{"compound": "Al2Ge2O7", "space_group": "C2/c", "method": "r²SCAN", "κ_L along the highest-κ direction at room temperature (r2SCAN, BTE) [W m-1 K-1]": 12.50}
{"compound": "BeZnSn2As4(102) slab", "space_group": "I-4", "method": "r²SCAN", "E_surf [J m⁻²]": 0.78}
{"compound": "alpha-MnMoO4-type chromium vanadate", "method": "HSE06", "remark": "without scattering by spins", "lattice thermal conductivity κ_a at room temperature (Boltzmann transport, HSE06 hybrid functional) [W m-1 K-1]": 11.56, "lattice thermal conductivity along the b axis at room temperature from the Boltzmann transport equation with HSE06 [W m-1 K-1]": 10.29, "lattice thermal conductivity along the c axis at room temperature (BTE, HSE06) [W m-1 K-1]": 12.29, "average isotopically pure lattice thermal conductivity at room temperature (BTE, HSE06) [W m-1 K-1]": 11.51, "lattice contribution to the thermal conductivity at room temperature, maximum over all directions (Boltzmann transport, HSE06) [W m-1 K-1]": 12.77}
{"compound": "CaBi2", "space_group": "Cmcm", "method": "r²SCAN", "bulk modulus [GPa]": 40}